Calculations on the hydrolysis of the Ge-Ge bond in GeH2(GeH3)-GeH3 (a cluster model of germanium) in aqueous solution (3 further explicit waters, in pure water, direct path with no adduct) with LC-ωPBE-D3(BJ)/SMD//B3LYP-D4 (remark: this method missed its lab check; no saddle was found, so a constrained structure stands in for it) yield a TS1 Gibbs energy minus the sum of the isolated reactant Gibbs energies (Ge-O formation, Ge-Ge scission, T = 25 °C) of 185.7 kJ mol⁻¹.

Calculations on aqueous-phase scission of the silicon–oxygen bond in SiF3-OSiH3 (a molecular model for SiO2) by NH3 (3 further explicit waters, etchant at 1 mol/L, associative path) with DLPNO-CCSD(T)/CBS//B3LYP-D4 plus ωB97M-V/SMD solvation (remark: this method missed its lab check; no saddle was found, so a constrained structure stands in for it) yield a G(TS1) − G(separated reactants) for Si–O formation at 25 °C of 36.1 kJ mol⁻¹.

With LC-ωPBE-D3(BJ)/SMD//B3LYP-D4, we obtain for the aqueous oxidation of the Si-H bond of Si(GeH3)F2-H (a cluster model of SiGe) by HO2⁻ (3 further explicit waters, etchant at 1 mol/L, multistep oxidation) (remark: this method missed its lab check; no saddle was found, so a constrained structure stands in for it) a G(TS1) − G(separated reactants) for Si–O formation at 25 °C of 28.2 kJ mol⁻¹.

Calculations on the aqueous cleavage of the Mo-O bond of MoO2(OH)-OMoO2OH (a cluster model of MoO3) by acetic acid (3 further explicit waters, etchant at 1 mol/L, a path on which the metal first binds the new group) with LC-ωPBE-D3(BJ)/SMD//B3LYP-D4 (remark: this method missed its lab check; in ωB97M-V/SMD it lies below a neighboring minimum, so is no barrier from that side; includes the metal's uptake of water; the metal may hold too few waters; forms with a further bridge, which can be much lower, were left out) yield a ΔG‡(TS1) vs. separated reactants (Mo–O formation + H transfer, 25 °C) of 7.6 kJ mol⁻¹ and a ΔG(TS4) vs. separated reactants (Mo–O cleavage, 25 °C) of 31.0 kJ mol⁻¹.

With ωB97M-V/C-PCM//B3LYP-D4, we obtain for aqueous-phase In–O bond scission in the In2O3 cluster model In(OH)2(H2O)-OIn(OH)2(H2O) by HO2⁻ without O–O cleavage in the anion (3 further explicit waters, etchant at 1 mol/L, a path on which the metal first binds the new group) (remark: this method missed its lab check; no saddle was found, so a constrained structure stands in for it; includes the metal's uptake of water; the metal may hold too few waters; forms with a further bridge, which can be much lower, were left out) a G(TS1) − G(separated reactants) for In–O formation at 25 °C of -82.1 kJ mol⁻¹.

With LC-ωPBE-D3(BJ)/SMD//B3LYP-D4, we obtain for Si-O bond breaking by OH⁻(aq) in SiO2 modeled as a SiF3-OSi(OH)2F cluster (3 further explicit waters, etchant at 1 mol/L, associative path) (remark: this method missed its lab check; the vibrations don't confirm a saddle) a G(TS1) − G(separated reactants) for Si–O formation at 25 °C of -18.8 kJ mol⁻¹.

With PBE0-D3(BJ)/SMD//B3LYP-D4, we obtain for the aqueous cleavage of the Si-O bond of SiF3-OSi(OH)2F (a cluster model of SiO2) by F⁻ (3 further explicit waters, etchant at 1 mol/L, associative path) (remark: this method missed its lab check; no saddle was found, so a constrained structure stands in for it; in ωB97M-V/SMD it lies below a neighboring minimum, so is no barrier from that side) a G(TS1) − G(separated reactants) for Si–F formation at 25 °C of 1.1 kJ mol⁻¹.

Calculations on the hydrolysis of the Ge-Ge bond in Ge(GeH3)2(OH)-GeH3 (a cluster model of germanium) in aqueous solution (3 further explicit waters, in pure water, direct path with no adduct) with LC-ωPBE-D3(BJ)/SMD//B3LYP-D4 (remark: this method missed its lab check; no saddle was found, so a constrained structure stands in for it) yield a TS1 Gibbs energy minus the sum of the isolated reactant Gibbs energies (Ge-O formation, Ge-Ge scission, T = 25 °C) of 160.1 kJ mol⁻¹.

With LC-ωPBE-D3(BJ)/SMD//B3LYP-D4, we obtain for the aqueous cleavage of the Ge-Ge bond of GeH2(GeH3)-GeH3 (a cluster model of germanium) by HO2⁻ (keeping its O-O bond) (3 further explicit waters, etchant at 1 mol/L, direct path with no adduct) (remark: this method missed its lab check; no saddle was found, so a constrained structure stands in for it; a structure keeps a stray imaginary mode) a TS1 Gibbs energy minus the sum of the isolated reactant Gibbs energies (Ge-O formation, Ge-Ge scission, T = 25 °C) of 114.1 kJ mol⁻¹.

Calculations on the aqueous cleavage of the Si-C bond of Si(OH)3-CH2SiH3 (a cluster model of SiC or SiCO) by water (3 further explicit waters, in pure water, associative path) with r2SCAN-D4/SMD//B3LYP-D4 (remark: this method missed its lab check; in ωB97M-V/SMD it lies below a neighboring minimum, so is no barrier from that side) yield a free energy of TS1 with respect to the isolated reactants at 25 °C (Si–O formation with 2 H transfers) of 91.6 kJ mol⁻¹.

With LC-ωPBE-D3(BJ)/SMD//B3LYP-D4, we obtain for the aqueous cleavage of the Si-H bond of Si(OSiH3)(SiH3)2-H (a cluster model of silicon's native oxide) by water (3 further explicit waters, in pure water, associative path) (remark: this method missed its lab check; in ωB97M-V/SMD it lies below a neighboring minimum, so is no barrier from that side) a free energy of TS1 with respect to the isolated reactants at 25 °C (Si–O formation with 2 H transfers) of 87.9 kJ mol⁻¹.

With ωB97M-V/C-PCM//B3LYP-D4, we obtain for the Ti-O bond-breaking step in the wet etch of Ti(OH)3-OSi(OH)3 (cluster model of Ti silicate) by aqueous HF with H3O⁺ (3 further explicit waters, etchant at 1 mol/L, its parts already together, a path on which the metal first binds the new group) (remark: this method missed its lab check; in ωB97M-V/SMD it lies below a neighboring minimum, so is no barrier from that side; includes the metal's uptake of water; the metal may hold too few waters; forms with a further bridge, which can be much lower, were left out) a ΔG‡(TS1) vs. separated reactants (Ti–F formation + H transfer, 25 °C) of -24.9 kJ mol⁻¹.

With ωB97M-V/C-PCM//B3LYP-D4, we obtain for Ge-Ge bond oxidation by HO2⁻ in water (Ge cluster model Ge(GeH3)F2-GeH3) (3 further explicit waters, etchant at 1 mol/L, multistep oxidation) (remark: this method missed its lab check; no saddle was found, so a constrained structure stands in for it) a G(TS1) − G(separated reactants) for Ge–O formation at 25 °C of 15.2 kJ mol⁻¹.

Calculations on hydrolysis of the Ge–O bond of Ge(OH)3-OSi(OH)3 (a cluster model of SiGe oxide) in aqueous solution (3 further explicit waters, in pure water, associative path) with ωB97M-V/C-PCM//B3LYP-D4 (remark: this method missed its lab check; in ωB97M-V/SMD it lies below a neighboring minimum, so is no barrier from that side) yield a G(TS1) − G(separated reactants) for Ge–O formation at 25 °C of 15.4 kJ mol⁻¹, a free energy of the second transition state (2 hydrogen transfers) with respect to the isolated reactants at 25 °C of 51.0 kJ mol⁻¹ and a Gibbs free energy change at 25 °C from the isolated reactants to the third transition state (transfer of hydrogen) of 47.4 kJ mol⁻¹.

With ωB97M-V/C-PCM//B3LYP-D4, we obtain for the aqueous cleavage of the Si-O bond of SiF3-OSO2OH (a cluster model of SiO2 in sulfuric acid) by OH⁻ (3 further explicit waters, etchant at 1 mol/L, associative path) (remark: this method missed its lab check; no saddle was found, so a constrained structure stands in for it; in ωB97M-V/SMD it lies below a neighboring minimum, so is no barrier from that side) a G(TS1) − G(separated reactants) for Si–O formation at 25 °C of -140.0 kJ mol⁻¹.

Calculations on Si-Ge bond oxidation in an aqueous medium with HO2⁻ as the oxidant (SiGe represented by a SiF3-GeH3 cluster) (3 further explicit waters, etchant at 1 mol/L, multistep oxidation) with ωB97M-V/SMD//B3LYP-D4 (remark: this method missed its lab check; no saddle was found, so a constrained structure stands in for it) yield a G(TS1) − G(separated reactants) for Si–O formation at 25 °C of 18.9 kJ mol⁻¹.

Calculations on Ge-Si bond breaking by HF2⁻(aq) in SiGe modeled as a Ge(GeH3)(SiH3)(OH)-SiH3 cluster (3 further explicit waters, etchant at 1 mol/L, direct path with no adduct) with ωB97M-V/C-PCM//B3LYP-D4 (remark: this method missed its lab check; no saddle was found, so a constrained structure stands in for it) yield a Gibbs free energy of the first transition state (Ge-F bond formation and Ge-Si bond cleavage) relative to the separated reactants at 25 °C of 148.6 kJ mol⁻¹.

With r2SCAN-D4/SMD//B3LYP-D4, we obtain for the aqueous oxidation of the Ge-Si bond of Ge(SiH3)(OH)2-SiH3 (a cluster model of SiGe) by HO2⁻ (3 further explicit waters, etchant at 1 mol/L, multistep oxidation) (remark: this method missed its lab check; no saddle was found, so a constrained structure stands in for it) a G(TS1) − G(separated reactants) for Ge–O formation at 25 °C of 20.0 kJ mol⁻¹.

Calculations on the aqueous cleavage of the Si-N bond of SiF3-N(SiH3)2 (a cluster model of silicon nitride) by HF2⁻ with NH4⁺ (3 further explicit waters, etchant at 1 mol/L, its parts already together, associative path) with LC-ωPBE-D3(BJ)/SMD//B3LYP-D4 (remark: this method missed its lab check; in ωB97M-V/SMD it lies below a neighboring minimum, so is no barrier from that side) yield a G(TS1) − G(separated reactants) for Si–F formation at 25 °C of 33.0 kJ mol⁻¹.

With DLPNO-CCSD(T)/CBS//B3LYP-D4 plus ωB97M-V/SMD solvation, we obtain for Si nitride Si-N bond cleavage by HF2⁻ (SiF3-NH2 cluster, aqueous phase) (3 further explicit waters, etchant at 1 mol/L, associative path) (remark: this method missed its lab check; no saddle was found, so a constrained structure stands in for it) a G(TS1) − G(separated reactants) for Si–F formation at 25 °C of 33.4 kJ mol⁻¹.

Calculations on neutral aqueous hydrolysis of Si(OH)3–OSi(OH)3 (a cluster mimicking SiO2) at the Si–O bond (3 further explicit waters, in pure water, associative path) with ωB97M-V/C-PCM//B3LYP-D4 (remark: this method missed its lab check; in ωB97M-V/SMD it lies below a neighboring minimum, so is no barrier from that side) yield a free energy of TS1 with respect to the isolated reactants at 25 °C (Si–O formation with 2 H transfers) of 77.7 kJ mol⁻¹ and a Gibbs free energy of TS2 (Si–O bond cleavage with H transfer) relative to the separated reactants at 25 °C of 83.1 kJ mol⁻¹.

Calculations on the aqueous cleavage of the Si-O bond of Si(CH3)-O at a corner of the cage Si4O6, whose other corners bear H (a cluster model of a low-k organosilicate) by HF with H3O⁺ (3 further explicit waters, etchant at 1 mol/L, its parts already together, associative path) with ωB97M-V/SMD//B3LYP-D4 (remark: this method missed its lab check; in ωB97M-V/SMD it lies below a neighboring minimum, so is no barrier from that side) yield a free energy of TS1 with respect to the isolated reactants at 25 °C (Si–F formation with 2 H transfers) of 66.8 kJ mol⁻¹.

With DLPNO-CCSD(T)/CBS//B3LYP-D4 plus ωB97M-V/SMD solvation, we obtain for Si-O bond breaking by HF2⁻(aq) in SiO2 modeled as a SiF3-OSiH3 cluster (3 further explicit waters, etchant at 1 mol/L, associative path) (remark: this method missed its lab check; in ωB97M-V/SMD it lies below a neighboring minimum, so is no barrier from that side) a ΔG‡(TS1) vs. separated reactants (Si–F formation + H transfer, 25 °C) of 24.0 kJ mol⁻¹ and a Gibbs free energy change at 25 °C from the isolated reactants to the third transition state (transfer of hydrogen) of -29.2 kJ mol⁻¹.

Calculations on aqueous-phase Ge–O bond scission by HF + H3O⁺ in the GeO2 model cluster Ge(OH)F2-OGe(OH)3 (3 further explicit waters, etchant at 1 mol/L, its parts already together, associative path) with ωB97M-V/C-PCM//B3LYP-D4 (remark: this method missed its lab check; in ωB97M-V/SMD it lies below a neighboring minimum, so is no barrier from that side) yield a ΔG‡(TS1) vs. separated reactants (Ge–F formation + H transfer, 25 °C) of 37.5 kJ mol⁻¹ and a Gibbs free energy change at 25 °C from the isolated reactants to the third transition state (transfer of hydrogen) of -12.0 kJ mol⁻¹.